Computed values

When O-covered Ni(111) under a strain of +3% is calculated with the mean of r2SCAN and BEEF-vdW, the O adsorption energy at 1/4 ML is -2.52 eV, the O adsorption energy from 1/4 to 1/2 ML is -1.68 eV, the O adsorption energy from 1/2 to 1 ML is -0.24 eV, the change in work function at 1/4 ML is 0.87 eV, the upright O vibration at 1/4 ML is 468 cm⁻¹ and the energy of swapping the top two layers under oxygen is 0.00 eV/atom. When B hopping along Si¹⁺-O-Si⁴⁺ at a Si(110)/SiO2 interface, model A (across 34: Si-O-Si 164°) at +0.7% strain is calculated with HSE06, the formation energy relative to the atom in crystalline Si is 1.66 eV, the energy change in the hop is 0.360 eV and the migration barrier is 0.97 eV. We ran r2SCAN (VASP, free layers: 2, k points: 12, layers: 4, vacuum ang: 15) on oxygen on a monolayer of Co on Cu on Ni(111) at -2% strain and found that its O adsorption energy at 1/4 ML is -2.74 eV and its change in work function at 1/4 ML is 0.01 eV. We ran r2SCAN (VASP, on a learned potential's structure, repeats: 2x2x1) on sulfur diffusion via the Si²⁺–O–Si⁴⁺ bridge (across site 15, ∠Si–O–Si = 142°) in Si(001)/SiO2 interface model A and found that its migration barrier is 0.98 eV. When the Cu Σ9(221) GB with S segregated to the spacious substitutional site is calculated with r2SCAN, the segregation energy per defect is -0.42 eV and the excess volume is 1.00 Å. When As hopping along Si⁰-Si²⁺-O at a Si(110)/SiO2 interface, model A (entry 66: Si-Si 2.34 Å, Si-O-Si 151°) is calculated with HSE06, the migration barrier is 1.44 eV. When gas-phase H2FSi–OSiH3 is calculated with ωB97M-V (PySCF, basis: jul-cc-pV(5+d)Z), the reaction energy with an F atom is -0.928 eV. When oxygen on a monolayer of Nb on Mo(110) is calculated with the mean of r2SCAN and BEEF-vdW, the O adsorption energy at 1/4 ML is -4.79 eV, the O adsorption energy from 1/4 to 1/2 ML is -4.30 eV, the O adsorption energy from 1/2 to 1 ML is -3.48 eV, the change in work function at 1/4 ML is -0.05 eV, the upright O vibration at 1/4 ML is 497 cm⁻¹ and the energy of swapping the top two layers under oxygen is 0.35 eV/atom. We ran HSE06 (VASP, on relaxed structures, force limit: 0.01, relaxer: hse06) on a-SiO2 model A with H migrating along O-Si(IV)-O around site 100 (Si-O-Si = 144° and 140°, charge state +1) and found that its formation energy relative to the atom in crystalline Si and a host with the same charge is -5.00 eV. When Si hopping along Si⁰-Si²⁺-O at a rough Si(001)/SiO2 interface (entry 30: Si-Si 2.35 Å, Si-O-Si 144°) is calculated with r2SCAN (VASP, relaxed, arrangements: 3, force limit: 0.015), the formation energy relative to the atom in crystalline Si is 3.35 eV. When O/Ru(0001) at +2% strain after exposure to 30 L of O2 at 400 K is calculated with kinetic Monte Carlo on the mean of r2SCAN and BEEF-vdW, the oxygen coverage is 0.67 ML. We ran r2SCAN on the Σ7(123) grain boundary of Mo with one P atom added in cavity no. 1 and found that its excess volume is 0.729 Å and its specific resistance is 1.011 fΩ m².